Calculated properties

When the band of the O-H stretch of hydrogen-bonded OH bonded to Si (the lower in wavenumber of 2 such; one mode per cell) at the reacting site after the step Hf-O-H* + AlMe3 → Hf-O-AlMe2* + CH4 (earlier: HfCl4 binds at O-H and loses Cl as HCl, then H2O replaces the grafted group's Cl with OH, releasing HCl (three times)) on α-cristobalite SiO2(101) with 4.9 single silanols per nm² (1.6 nm² cell) is calculated with GGA-PBEsol (remark: such values missed their lab check in r2SCAN+rVV10; the product may have lower forms), the harmonic vibrational frequency is 2463 1/cm.